IrCo3 (Pm-3m), on the lattice of TaCo3 by DFT-PBEsol => ⟨d<sub>NN</sub>⟩ 2.535 Å, mean Ir-site bond distance (CN = 12) 2.535 Å
orthorhombic VTiO<sub>4</sub> (Cmmm), under uniaxial strain of -3% in the [010] direction by r2SCAN+rVV10 => calculated band gap E<sub>g</sub> 0.00 eV